Computed values

SrAu3Zn2 in Cmcm by r²SCAN => λ at the reflectance dip 730 nm, dip reflectance 66 %
tetragonal Ti₄VGe₃ in #140 by r²SCAN => volume 15.4 Å3/atom
orthorhombic Ca₅Sb₄ in #64 by r²SCAN+rVV10 => shear modulus G 21.2 GPa, elastic modulus (E) 54.6 GPa, Poisson ratio 0.29, volumetric mass density 4.19 g cm⁻³, modulus of hydrostatic compression 42.4 GPa, universal elastic anisotropy index 0.86
Ag6AuSn in Pmm2 by r²SCAN => volume 18.0 Å3/atom
bazirite (BaZrSi₃O₉) by r²SCAN => hole effective mass in the ab plane 9.6 m0, hole effective mass along c 1.3 m0
triclinic CaCrP₂O₇ in #2 by r²SCAN+U => electron effective mass at 2° from the b axis 12 m0
trigonal Sr₉Ge₃N₂ in #164 by r²SCAN => ΔE_f -0.64 eV atom⁻¹
cubic TmIn in #221 by r²SCAN (remark: 4f levels left out) => calculated E_g 0.00 eV